Q: What does DFT-PBEsol give for substitutional Pd on the Mo site at the 1/2⟨111⟩ screw dislocation in Mo [Im$\bar{3}$m, cubic] (dislocation with b = 1/2⟨111⟩ lying along ⟨111⟩, defect–image distance 8.1 Å along the line)?
A: The Pd nearest-neighbour distance in bulk is 2.75 angstrom and the net charge on the palladium atom from Löwdin population analysis, in the bulk is 0.27 e.